crystal & case & method & remark & result \\
\hline
reaction TaO2(OH)(g) + e⁻ → TaO2(g) + OH⁻(g) & - & PBE0-D3(BJ)//ωB97X-D3(BJ) & not checked against measurements & thermodynamic threshold (T = 0 K) 3.22 eV \\
elemental silicon (Si) & interstitial Ta, charge +2, spin 3/2, about Td symmetry, nucleus: Si with 4 Si at 2.35 to 2.36 Å, 9.73 Å from the atom with the most spin, mean of 12 alike & r²SCAN on HSE06 geometries & sensitive to the k-mesh & Voronoi spin population of the atom 0.003 electrons \\
aqueous conversion of [In(HPO4)(H2O)5]⁺ (octahedral, singlet, ligand bound by 1 phosphoryl O, protonated at phosphoryl O) to [In(HPO4)(H2O)6]⁺ (pentagonal bipyramidal, singlet, ligand bound by 1 phosphoryl O, protonated at phosphoryl O) & balanced by liquid water; ligand, in any protonation state: phosphate & ωB97M-V/SMD//B3LYP-D4 with no outer waters & not checked against measurements & standard-state Gibbs free energy change (25 °C) 21.8 kJ mol⁻¹ \\
gaseous CdBr & name: cadmium monobromide & B2GP-PLYP-D3(BJ)//ωB97X-D3(BJ) & not checked against measurements & vertical ionisation energy (VIE) 8.51 eV; first adiabatic ionization energy 8.45 eV; EA_vert 2.10 eV; adiabatic electron affinity 2.39 eV; vertical photodetachment energy of the anion 2.70 eV \\